Calculated properties

r²SCAN gives Os impurity in Al3 Ru2 (I4/mmm, No. 139) (rich limits set by the pure elements or spontaneous vacancies, ignoring other compounds) (remark: this method missed its lab check; this route is in doubt) an activation energy for Ru-vacancy-mediated diffusion at equilibrium under Ru-rich conditions, referenced to the most stable site of 5.93 eV, an activation energy for Al-vacancy-mediated diffusion at equilibrium under Ru-rich conditions, referenced to the most stable site of 3.35 eV, an activation energy for Ru-vacancy-mediated diffusion at equilibrium under Al-rich conditions, referenced to the most stable site of 4.02 eV and an activation energy for Al-vacancy-mediated diffusion at equilibrium under Al-rich conditions, referenced to the most stable site of 7.82 eV.
r²SCAN ΔSCF gives an O atom (of a hydroxyl; neighbours Zn at 1.88 Å (which has 4 O), Zn at 1.98 Å (4 O); H at 0.986 Å; 0.99 Å from the defect) at interstitial H (charge -1; as a hydroxyl; nearest metals Zn at 2.2 Å, Zn at 2.4 Å, Ga at 2.5 Å, Ga at 3.0 Å and Ga at 3.0 Å) in amorphous gallium zinc oxide with an atomic Ga:Zn ratio of 1:1 (remark: a learned potential made the glass; metals trap two of the electrons; includes a lasting rearrangement of the glass; without the cell's charged background, about 0.2 eV higher per unit of positive charge) a ΔBE(O 1s) relative to the O mean in the defect-free film of 0.38 eV.